β-Ga2O3 (C2/m) with 4.17% Ta occupancy of the Ga sublattice (N_Ta = 1.6×10²¹ cm⁻³), periodic array of neutral dopants, site beside 6 O, at the undoped r2SCAN lattice, no spin-orbit coupling by r2SCAN (remark: the same calculation in HSE06 missed its lab check) -> optical effective mass along a (undoped host with as many electrons in rigid bands) 0.501 m_e, optical effective mass along b (undoped host with as many electrons in rigid bands) 0.479 m_e, optical effective mass normal to a and b (undoped host with as many electrons in rigid bands) 0.475 m_e
amorphous indium gallium zinc oxide with an atomic ratio of In:Ga:Zn = 3:1:2, O atom (neighbours Ga at 1.86 Å (which has 4 O), Zn at 2.00 Å (4 O), In at 2.23 Å (5 O); H at 2.20 Å; 2.2 Å from the defect) at interstitial H (charge 0; as H on metal; nearest metals Zn at 1.7 Å, Zn at 1.9 Å, In at 2.7 Å, Ga at 3.1 Å and In at 3.3 Å) by HSE06 on r2SCAN geometries (remark: a learned potential made the glass; the structure isn't a minimum in HSE06; this form is never the stable one in HSE06) -> isotropic ¹⁷O hyperfine coupling -70.0 MHz, principal ¹⁷O hyperfine value (smallest in size) -36.0 MHz, principal ¹⁷O hyperfine value (middle in size) -37.0 MHz, principal ¹⁷O hyperfine value (largest in size) -137 MHz
gaseous MoCp2Br2, name: dibromobis(cyclopentadienyl)molybdenum by binary-encounter-Bethe (BEB) theory on Hartree-Fock orbitals with an ωB97M-V threshold (remark: not checked against measurements; Hartree-Fock's electronic state may differ from DFT's) -> electron-impact ionization rate coefficient (Maxwellian electrons, kT = 2 eV) 2.2e-15 m³/s, electron-impact ionization rate coefficient (Maxwellian electrons, kT = 3 eV) 1.3e-14 m³/s, electron-impact ionization rate coefficient (Maxwellian electrons, kT = 5 eV) 6.4e-14 m³/s, electron-impact ionization rate coefficient (Maxwellian electrons, kT = 10 eV) 2.8e-13 m³/s
diffusion of the Al vacancy along the coincidence interface of RhAl(110) with O-terminated α-quartz SiO2(0001), matched at 10:6 surface cells, rotated by 0°, SiO2 strained by 0.9% and -1.1% by PBEsol (remark: the same calculation in r2SCAN missed its lab check; an idealized interface; metastable, as the host can rebuild around the defect) -> migration barrier (along [001]) 1.48 eV, migration barrier (along [1-10]) 2.14 eV, migration barrier in the easiest direction minus the bulk's -0.67 eV, migration barrier in the easiest direction minus the bulk's, plus the segregation energy 0.47 eV
m-HfO2, nitrogen interstitial defect (N(i)), charge 0, spin 1/2, about C1 symmetry, nucleus: O with 4 Hf at 2.16 to 2.25 Å, 2.76 Å from the atom with the most spin by HSE06 -> isotropic ¹⁷O hyperfine coupling a -14.0 MHz, axial ¹⁷O hyperfine coupling b (A∥ = a + 2b) -4.65 MHz, quadrupole coupling eQVzz/h of ¹⁷O -0.79 MHz, field-gradient asymmetry η 0.35, net spin on the atom (in its Voronoi cell) 0.028 electrons, net s spin on the atom (in its PAW sphere) 0.002 electrons
O vacancy holding two H in amorphous In-Ga oxide (In:Ga = 1:1) by HSE06 (relaxed in HSE06) (remark: a learned potential made the glass; not checked against measurements) -> standard deviation over sites of the reaction energy per H of filling the vacancy from H2 gas (charge 0 when empty and 0 when filled, Fermi level at the conduction band minimum) 0.20 eV, standard deviation over sites of the reaction energy per H of filling the vacancy from H2 gas (charge +2 when empty and 0 when filled, Fermi level at the conduction band minimum) 0.41 eV
GeO2 (amorphous), reaction Ge-O + HF → Ge-F + H-O of one molecule with one Ge-O bond, at one 1.76 Å bond picked as typical, with the attacked Ge bonded to O at 1.74, O at 1.76, O at 1.76 and O at 1.77 Å, and the leaving O to 2 Ge at an angle of 126° to the bond by r2SCAN+rVV10 (remark: a learned potential made the glass) -> zero-point correction to the energy of the molecule beside the bond before it reacts (relative to the free gas and the empty glass) 0.08 eV
InMe3 adsorbed on dried amorphous SiO2, with strained, exposed Si and 1.4 free OH per nm², coverage 0.69 per nm², reacted: split into InC2H6 (on O) and CH3 (on Si), 1 In-C bond opened by r2SCAN+rVV10 (remark: this method missed its lab check; one small patch, and a learned potential made the glass; the surface is metastable, as it has a lower form; other products may be lower) -> reactive adsorption energy from the gas (negative if exothermic) -3.18 eV
zinc-blende BN, substitutional phosphorus on the boron site (P(B)), charge +2, no free-carrier scattering, 1e20 defects/cm³ by HSE06 (partly with r2SCAN force constants) + T-matrix and Boltzmann transport (remark: the same calculation in r2SCAN missed its lab check on dopants that give free carriers) -> lattice thermal conductivity at 300 K (with only the defect's mass change) 539 W/(m K)
gaseous RuBr2(CO)3, name: dibromotricarbonylruthenium by binary-encounter-Bethe (BEB) theory on Hartree-Fock orbitals with an ωB97M-V threshold (remark: not checked against measurements; Hartree-Fock's electronic state may differ from DFT's) -> peak total electron-impact ionization cross section 19.4 Å², electron energy at the peak of the ionization cross section 77 eV
a free-standing (111) film of 5 cation layers cut from cubic (fluorite, Fm-3m) CeO2, with 1 × (O replaced by 2 F) on each face per 51 Å² cell by r2SCAN+rVV10 (remark: not checked against measurements) -> mean bond length of O bound to 4 cations (at the surface) 2.35 Å, mean Bader charge of O bound to 4 cations (at the surface) -1.19 e
Cl in place of one Ni atom 4.0 Å below the ferromagnetic Ni(111) surface by rev-vdW-DF2 (remark: this method missed its lab check on pure metals) -> substitution energy (Cl taken from gaseous HCl minus ½ H2, Ni returned to ferromagnetic solid Ni) 2.90 eV
WSe2/MoSe2/WSe2 trilayer with AbA BcB CbC stacking (bottom to top), sites lettered from the bottom, anions in capitals, strained to a common lattice by r2SCAN+rVV10 (remark: not checked against measurements) -> spacing between the facing atomic planes of layers 1 and 2 (from the bottom) 3.261 Å, spacing between the facing atomic planes of layers 2 and 3 (from the bottom) 3.258 Å
gas-phase reaction Cu(hfac)2 → Cu(hfac)(CF3) + CF3C(O)CHCO, hfac: hexafluoroacetylacetonate by transition-state theory on r2SCAN-D4//PBE0-D3(BJ) with Lindemann falloff (remark: the same calculation in ωB97M-V missed its lab check on main-group rates; the saddle lies below the separated products; a bond opens before this saddle, over an unknown barrier) -> log10 of an upper bound on the rate constant in s⁻¹ (300 °C, in 100 Pa of N2) -5.7
aqueous cleavage of the Si-O bond of SiF-O at a corner of the cage Si4O6, whose other corners bear H (a cluster model of SiO2) by HF with H3O⁺, 3 further explicit waters, etchant at 1 mol/L, its parts already together, associative path by B3LYP-D4/C-PCM (remark: this method missed its lab check) -> Gibbs energy rise at 25 °C (between the two points that set ωB97M-V's barrier) 38.1 kJ/mol
tin segregated at the Cu(111)∥N-terminated wz-AlN(000-1) coincidence interface, one solute atom per 0.72 nm², matched at 13:9 surface cells, rotated by 13.9°, AlN strained by -2.2% and -2.2% by RPBE (remark: not checked against measurements; an idealized interface, with no sites tried inside the AlN) -> segregation energy from a substitutional site in bulk Cu (negative if bound) (most stable site) -0.67 eV